Calculated properties

We ran r2SCAN on Ta5W2C7 (R-3m) and found that its unit-cell parameter a is 3.137 Å, its lattice parameter c is 53.73 Å, its density is 14.76 g/cm³, its mean NN distance is 2.204 Å, its minimum first-shell coordination distance d_min of C is 2.160 Å and its longest center-to-vertex distance in the C coordination polyhedron is 2.241 Å.
We ran PBEsol on Pt7Ni (No. 10) and found that its unit-cell parameter a is 4.738 Å, its cell parameter along the b axis is 2.745 Å, its lattice parameter c is 9.087 Å, its density is 20.33 g/cm³, its mean NN distance is 2.690 Å and its angle between the a and c axes of the conventional cell is 100.1 degrees.
We ran r2SCAN on Zn6MoWN8 (No. 6) ((010) in-plane biaxial strain of +1.5%) and found that its unit-cell parameter a is 5.390 Å, its cell parameter along the b axis is 6.430 Å, its lattice parameter c is 5.724 Å, its density is 6.563 g/cm³, its mean NN distance is 1.936 Å and its minimum first-shell coordination distance d_min of W is 1.871 Å.
When WTiO4 (No. 119) ((001) in-plane biaxial strain of +1%) is calculated with PBE, the unit-cell parameter a is 3.970 Å, the lattice parameter c is 8.670 Å, the density is 7.189 g/cm³, the mean NN distance is 1.987 Å, the minimum first-shell coordination distance d_min of W is 1.986 Å and the longest center-to-vertex distance in the W coordination polyhedron is 2.045 Å.